First-principles data

cubic indium sesquioxide, Ag-for-In substitution, In(C2) site, charge q = 0, n_def = 1e20 cm⁻³ by HSE06 (partly with r²SCAN force constants) + T-matrix and Boltzmann transport (remark: the same calculation in r2SCAN missed its lab check; the change in the bonds probably reaches beyond the atoms calculated) -> lattice thermal conductivity at 200 K 20.3 W/(m K), lattice thermal conductivity at 400 K 8.94 W/(m K), lattice thermal conductivity at 600 K 6.05 W/(m K)